BaNiAs2 (barium nickel arsenide) [Fmm2, orthorhombic] by r2SCAN → permittivity at 633 nm (ε1) 2.3, permittivity at 633 nm (ε2) 8.5
intermetallic BaZn2In2 [I4/mmm, tetragonal] by r2SCAN → electrons per atom (filled shells, In 5p) 3.1, band centre from the Fermi level (filled shells, In 5p) -2.11 eV
BiZrGe2O8 [I-4m2, tetragonal] by r2SCAN → electrons per atom (filled shells, Ge 4s) 0.5, band centre from the Fermi level (filled shells, Ge 4s) -7.87 eV, electrons per atom (filled shells, Ge 4p) 0.9, band centre from the Fermi level (filled shells, Ge 4p) -4.94 eV, electrons per atom (filled shells, O 2p) 5.0, band centre from the Fermi level (filled shells, O 2p) -3.41 eV
intermetallic Ca2MgZn3 [R-3m, rhombohedral] by r2SCAN → quadrupole coupling size (Mg) 1.08 MHz, highest NQR line (Mg) 0.325 MHz, field gradient Vzz (Zn) 1.20 ×10²¹ V/m², field gradient's asymmetry (Zn) 0.52, quadrupole coupling size (Zn) 3.54 MHz, highest NQR line (Zn) 1.01 MHz
LiCu3HfSe4 (lithium copper hafnium selenide) [P-43m, cubic] by r2SCAN → electron density of states mass 0.51 m_e, effective density of conduction states at 300 K 9.1e+18 per cm³, distance to the next conduction band 0.30 eV, hole mass 1.1 m_e, hole density of states mass 3.1 m_e, effective density of valence states at 300 K 1.4e+20 per cm³
intermetallic Ba2Mg4AgSn3 [P-4m2, tetragonal] by r2SCAN → wavelength (dip in reflectance) 570 nm, reflectance (dip in reflectance) 42 %
Ba3SiS5 [Pnma] by r²SCAN+rVV10 → bulk over shear modulus 1.85, longitudinal sound speed 4.38 km/s, transverse sound speed 2.45 km/s, mean sound speed 2.73 km/s, Debye temperature 271 K, minimum lattice thermal conductivity 0.58 W/(m K)
AgInHfTe3 (silver indium hafnium telluride) [P21/m, monoclinic] by r²SCAN+rVV10 → distance to the next valence band 0.33 eV
PtH2Cl6 [C2/c, monoclinic] by r²SCAN+rVV10 → electron mass (at 3° from c) 11 m_e, electron mass (at 3° from the normal to the bc plane) 47 m_e
intermetallic Nb2Rh5Pt5 [C2/m, monoclinic] by r2SCAN → unscreened plasma energy of free electrons 3.54 eV, least unscreened plasma energy over polarisations 3.07 eV, plasmonic quality −ε1/ε2 at 633 nm 0.06, sunlight absorbed by an opaque piece 31 %, daylight through a 10 nm film 10 %, width of hyperbolic range 0.00 eV
intermetallic Y2AuSn [P21/m, monoclinic] by r2SCAN → electrons per atom (filled shells, Y 4d) 2.0, band centre from the Fermi level (filled shells, Y 4d) -2.26 eV, electrons per atom (filled shells, Au 5d) 9.5, band centre from the Fermi level (filled shells, Au 5d) -5.18 eV, electrons per atom (filled shells, Sn 5s) 1.4, band centre from the Fermi level (filled shells, Sn 5s) -7.63 eV
Ba4CuZn3 [Pmm2] by r2SCAN → nearest neighbours (Cu–Zn) 2.48 Å, nearest neighbours (Zn–Zn) 2.51 Å, nearest neighbours (Ba–Cu) 3.37 Å, nearest neighbours (Ba–Zn) 3.39 Å
C13H14O5 [P21, monoclinic] by r²SCAN+rVV10 → elastic constant (C11) 24.9 GPa, elastic constant (C12) 7.0 GPa, elastic constant (C13) 7.9 GPa, elastic constant (C22) 38.0 GPa, elastic constant (C23) 16.2 GPa, elastic constant (C33) 17.8 GPa
intermetallic La3NiAl5 [P-62m, hexagonal] by r2SCAN → resistivity times mean free path along worst axis 28.5 ×10⁻¹⁶ Ω m²
Tl2CrO4 (thallium chromium oxide) [C2/m, monoclinic] by r2SCAN → distance to the next valence band 0.06 eV
Ca2YHfSb4 [P2/m] by r²SCAN+rVV10 → mean Bader basin volume (Ca) 14.8 Å³, mean Bader basin volume (Y) 16.5 Å³, mean Bader basin volume (Hf) 16.6 Å³, mean Bader basin volume (Sb) 42.6 Å³
K2VCl6 (potassium vanadium chloride) [Immm, orthorhombic] by r²SCAN+U+rVV10 → magnetic moment 0.11 μB/atom
Sc6Ru5Ag [Immm] by r2SCAN → electrons per atom (filled shells, Sc 3d) 1.8, band centre from the Fermi level (filled shells, Sc 3d) -1.84 eV, electrons per atom (filled shells, Ru 4d) 7.6, band centre from the Fermi level (filled shells, Ru 4d) -1.73 eV, electrons per atom (filled shells, Ag 4d) 9.7, band centre from the Fermi level (filled shells, Ag 4d) -5.53 eV
Nd2TiO5 [Pnma] by r2SCAN → electrons per atom (filled shells, Nd 5d) 1.2, band centre from the valence band top (filled shells, Nd 5d) -2.25 eV, electrons per atom (filled shells, Ti 3d) 2.0, band centre from the valence band top (filled shells, Ti 3d) -2.81 eV, electrons per atom (filled shells, O 2p) 4.9, band centre from the valence band top (filled shells, O 2p) -1.77 eV
Rb2KNpF6 (rubidium potassium neptunium fluoride) [P21/c, monoclinic] by r2SCAN → sizes of spin moments (with spin-orbit coupling, Np) 3.30 μB, net spin moment (with spin-orbit coupling) 3.88 μB per formula unit
intermetallic Cu7Ag [Pmmm, orthorhombic] by r2SCAN → resistivity times mean free path along worst axis 7.86 ×10⁻¹⁶ Ω m²
Zr2W3Si4 (zirconium tungsten silicide) [Pnma, orthorhombic] by r2SCAN → field gradient Vzz (Zr) -1.64 ×10²¹ V/m², field gradient's asymmetry (Zr) 0.57, quadrupole coupling size (Zr) 6.97 MHz, highest NQR line (Zr) 1.98 MHz
Fr2NbCl6 (francium niobium chloride) [Fm-3m, cubic] by r²SCAN+rVV10 → energy above hull 0.0 meV/atom, density 4.47 g/cm³, formation energy with spin-orbit coupling -2.025 eV/atom
intermetallic BaPt2Sn [Pnma, orthorhombic] by r2SCAN → electrons per atom (filled shells, Sn 5p) 2.7, band centre from the Fermi level (filled shells, Sn 5p) -3.68 eV